We ran DFT-LDA on the (100) surface of NiCu5 (C2/m) (15.0 Å film) (remark: doubtful: it includes the strain energy of another functional's geometry) and found that its surface energy is 2.55 J/m². We ran DFT-LDA on the tetragonal PdTa₈ (100) surface (I4/mmm, tetragonal) (14.4 Å thick film) and found that its work function is 3.51 eV. When a two-dimensional (2D) nanosheet of rhombohedral CoPt₃Se₈ (R-3m, rhombohedral) (2-layer-thick film) is calculated with rVV10, the work function is 5.62 eV. We ran r2SCAN+SOC on the tetragonal AuLaPtSi₂ (100) surface (P4/nmm, tetragonal) (12.9 Å thick film) and found that its density of states within about 0.2 eV of the Fermi level is 0.458 states/eV per atom. We ran r2SCAN meta-GGA on a neutral Zr-on-Mo antisite in Ti2Zr2MoC5 (R3m) (40-atom cell) and found that its mean outward shift of the defect site's first shell of neighbours is 0.060 Å and its largest shift of a host atom is 0.060 Å. When a two-dimensional (2D) nanosheet of monoclinic I₂SSb₂Se (Pm, monoclinic) (1 layer thick) is calculated with HISS+SOC, the mean electron mass is 0.36 electron masses. We ran DFT (PBEsol) on the hexagonal EuPPd (11-20) surface (P6₃/mmc, hexagonal) (8.2 Å thick film) and found that its net moment is 2.15 μB per atom. We ran r2SCAN meta-GGA on Sn on the Zn site (site 2 of 2) in tetragonal AgTi₁₂Zn₃ (P4/mmm, tetragonal) (substituted fraction x = 1/6) and found that its lattice constant a is 4.036 Å, its lattice constant c is 16.19 Å, its mean distance from the doped site to its 12 nearest neighbours is 2.887 Å and its change in volume per atom is 1.416 %. When tetragonal Ru₆TaTi (P4/mmm, tetragonal) is calculated with r2SCAN+SOC, the density of states within about 0.4 eV of the Fermi level is 1.102 states/eV per atom. We ran r2SCAN meta-GGA on a neutral P-on-Nb antisite in ZrNb2P (Cmcm) (24-atom cell) and found that its density of states within about 0.4 eV of the Fermi level is 0.466 states/eV per atom. We ran HSE06 hybrid DFT on the orthorhombic Cl₃CsPd (110) surface (Ibam, orthorhombic) (8.3 Å thick film) and found that its mean distance to the nearest neighbour is 2.532 Å, its distance between the film's outermost nuclei is 6.931 Å and its shortest distance between two atoms is 2.282 Å. When a film, in (001) orientation, of Ga₅Ir₆Ni (roughly 13 Å in thickness, corresponding to a {110} face of the cubic parent) is calculated with DFT-LDA, the computed band gap is 0.00 eV. We ran HISS on a two-dimensional (2D) nanosheet of S₃SeSnTi and found that its computed widest gap near the Fermi level is 0.709 eV and its computed gap between filled and empty levels is 0.709 eV. We ran r2SCAN meta-GGA on Sb substituting for Sn in Zr2Sn (P4/nmm) (1 in 8) and found that its density of states within about 0.4 eV of the Fermi level is 0.748 states/eV per atom. We ran DFT-LDA on a neutral native Se interstitial in orthorhombic Pb₇S₅SeTe (Imm2, orthorhombic) (supercell of 28 atoms) (remark: doubtful: the cell may not be fully relaxed) and found that its computed gap between filled and empty levels is 0.000 eV. We ran SevenNet-0+D3(BJ) (machine-learned potential) on a neutral Ga antisite on the P site (site 3 of 8) in trigonal AlGa₃P₄ (P3m1, trigonal) (48-atom supercell, elemental reference states) and found that its defect formation energy is 1.44 eV.